Simulation summary

Within optB88-vdW//rev-vdW-DF2, HCO adsorbed on Mo(321) with a precoverage of 3.0 (CH$_3$)$_3$CN nm⁻² (lateral cell area: 1.67 nm²) (remark: the same calculation in rev-vdW-DF2 missed its lab check on clean surfaces; the layer has a lower arrangement that the search missed; the search may have missed a lower arrangement of the layer; the clean surface's cell may differ in width) is found to have a change in adsorption energy relative to the clean surface (positive = weaker binding) of 0.19 eV.
Within rev-vdW-DF2, CH$_3$O adsorbed at Rh(111) with 2.5 nm⁻² of pre-adsorbed Me-amd (1.57 nm² cell, Me-amd: N,N'-dimethylacetamidinate) (remark: this method missed its lab check on clean surfaces; the clean surface's cell may differ in width) is found to have a change in adsorption energy relative to the clean surface (positive = weaker binding) of 0.09 eV.